{"formula": "pristine monoclinic HfO2(-111)", "case": "surface O atom (bonded to 3 Hf, and to Hf of the adsorbate; 0.5 Å below the adsorbate-free surface's top heavy atom; one of 2 alike) beside the adsorbed product of the step Hf(NMe2)4 → Hf(NMe2)3* + NMe2*, adsorbed at an areal density of 0.76/nm²", "xc": "r2SCAN+rVV10", "remark": "the product may have lower forms", "minimum bond distance r_min(O–Hf) [Å]": 2.22, "longest O–Hf bond length [Å]": 2.36, "d(O–Hf_ads) [Å]": 2.28}